| Compound | Symmetry | Functional | Rh local moment [μB] | N local moment [μB] |
|---|---|---|---|---|
| Sr2RhN2 | I4/mmm | r²SCAN | 0.43 | 0.11 |